First-principles data

PBEsol + Landauer transport gives the (31-41) twin boundary in hcp Hf (remark: the same calculation in r2SCAN missed its lab check) a RA product of 2.82 fΩ m², a ⟨R⟩, average electron reflection probability of 59.6 % and a Landauer–Büttiker conductance per unit area of 0.2116 ×10¹⁵ S/m².